First-principles data

Formula; Symmetry; System; Theory; Remark; Ionization energy [eV]
karrooite (MgTi2O5); Cmcm; (001) surface, ending in O over TiO, from the bulk band edges; HSE06; -; 8.06
lithium nitrate (LiNO3); No. 167; (10-11) slab, terminated by half a plane of LiO2 over NO, from the bulk band edges; r2SCAN; -; 7.41
Y(SeO3)F(100); No. 11; terminated by F over Se, from the bulk band edges; HSE06; -; 8.12
alpha-magnesium dihydride(101); No. 136; terminated by H over Mg, from the bulk band edges; HSE06; -; 6.81
LaSi2P6(130); No. 36; terminated by 3 P over LaSiP2, LaSiP, P, 3 P, P, LaP, P, LaSiP, Si2P2, SiP, P, SiP, P, SiP3, SiP3, P, SiP, P, SiP, Si2P2, LaSiP, P, LaP, P, 3 P, P, LaSiP, LaSiP2, 3 P and P, from the bulk band edges; r2SCAN; -; 4.83
YAsP4(010); No. 11; terminated by YAs over P, from the bulk band edges; HSE06; -; 4.90
scandium sesquitelluride (Sc2Te3); No. 70; (010) slab, terminated by Sc2Te3 over Sc2Te3, from the bulk band edges; HSE06; -; 5.04
BaMg2Sb2(101); No. 139; terminated by half a plane of Ba over Mg, from the bulk band edges; HSE06; -; 2.89
Sm(SeO3)Cl(101); No. 62; terminated by O over Se, from the bulk band edges; r2SCAN; 4f levels left out; 7.85
C2H10AlB5N2O10; Pc; (100) surface, ending in O over BO, from the bulk band edges; r²SCAN+rVV10; -; 8.70
RbK2PdF5; P4/mbm; (110) surface, ending in half a plane of Rb2F2 over K, from the bulk band edges; r2SCAN; -; 5.62
β-oxovanadium(IV) sulfate(100); No. 62; terminated by O (out of O3S) over O, V, O2S (out of O3S), O, O and O3S, from the bulk band edges; HSE06; -; 10.35
MgCdGe2As4; I-4; (110) surface, ending in As over MgGe, from the bulk band edges; HSE06; -; 5.23
nickel(II) metaphosphate (NiP2O6); No. 15; (11-1) slab, terminated by O (out of PO) over P, O, O (out of NiO), O and 2 O, from the bulk band edges; r²SCAN+U; -; 9.57
MgHgS2(10-10); No. 156; terminated by MgS over HgS, from the bulk band edges; HSE06; -; 6.26
SrSnF6(100); No. 225; terminated by F over SrSnF4, from the bulk band edges; HSE06; -; 11.33
CaSc2O4; Pnma; (100) surface, ending in Ca over O, from the bulk band edges; HSE06; -; 5.44
Hf2ZrN4(001); No. 63; terminated by half a plane of ZrN over N, from the bulk band edges; r2SCAN; -; 5.06
AgInSeS(010); No. 9; terminated by Ag over InSeS, from the bulk band edges; HSE06; -; 6.16
La3Gd5O12(011); No. 24; terminated by GdO2 over LaGdO2, from the bulk band edges; HSE06; -; 5.34
AgNb3O8; Ibam; (011) surface, ending in O over O, from the bulk band edges; HSE06; -; 8.37
TlCrO3(100); No. 62; terminated by 2 O over TlO, from the bulk band edges; HSE06; -; 6.64
chalcopyrite MgSnP2(101); -; terminated by half a plane of P over Mg, P and Sn, from the bulk band edges; r2SCAN; -; 4.99
Be2GeSiAs4(110); No. 82; terminated by BeGeAs2 over As, from the bulk band edges; HSE06; -; 5.43
SrIrO4(001); No. 15; terminated by O over O and SrIr, from the bulk band edges; r2SCAN; -; 5.97
SrAu2O4(121); No. 88; terminated by Au over O, from the bulk band edges; r2SCAN; -; 6.10
HgP2(0001); No. 160; terminated by P over P and Hg, from the bulk band edges; HSE06; -; 5.07
La3YO6(110); No. 206; terminated by LaO2 over Y2O2, from the bulk band edges; HSE06; -; 5.43
La2IrO5(101); No. 87; terminated by O over O and La, from the bulk band edges; r2SCAN; -; 4.77
AgSnO(PO4); No. 15; (130) slab, terminated by 2 O over 2 O and O, from the bulk band edges; HSE06; -; 7.46
NiAs-type MgTe; P63/mmc; (10-12) surface, ending in Te over 2 Mg, from the bulk band edges; r²SCAN+rVV10; -; 5.14
BaLaCuS3(100); No. 62; terminated by Ba over S, LaS, Cu and S, from the bulk band edges; HSE06; -; 2.89